DFT results

alpha-GeSe, nanosheet, 1 layer by rev-vdW-DF2 (remark: doubtful) -> cleavage energy 0.46 J/m²
In6Ga6S6TeSe5 in P31m by PET-OMat-S+D3(BJ) (machine-learned potential) -> volume 25.8 Å³ per atom